First-principles data

MS1 predicts that A15 triniobium aluminide (at 3 GPa) has a density of states within about 0.2 eV of the Fermi level of 1.456 states/eV per atom.
PET-MAD-S 1.6+D3(BJ) (machine-learned potential) predicts that Cu2CdGeS2Te2 (Fmm2, #42) (+0.75% uniaxial strain along [001]) has a volume of 24 Å³ per atom.
DFT (PBEsol) predicts that CsTaF3 (P63/mmc, #194) has an energy of formation of -2.1 eV per atom.
optPBE-vdW gives HfZr2S5Te (P1, #1) (+2% biaxial strain in the (001) plane) (remark: doubtful) a mean electron mass of 0.74 electron masses.
DFT (PBEsol) predicts that Mo3Rh (Pm-3n) has a bulk modulus of 286 GPa.
HSE06 hybrid DFT gives CdZn6Se7 (R3m, #160) a computed smallest direct gap of 1.922 eV, a hole mass (harmonic mean over directions) of 0.455 m_e, a shear modulus (Hill average) of 26.49 GPa, a Young's modulus (Hill average) of 69.25 GPa, an elastic constant C11 of 100.5 GPa and an elastic constant C12 of 41.17 GPa.
r2SCAN+rVV10 predicts that PbAs (P63/mmc) has an energy of formation of 0.0 eV per atom.
GFN1-xTB (tight binding) gives Ge2Si7C (R3m, #160) a volume of 20 Å³ per atom.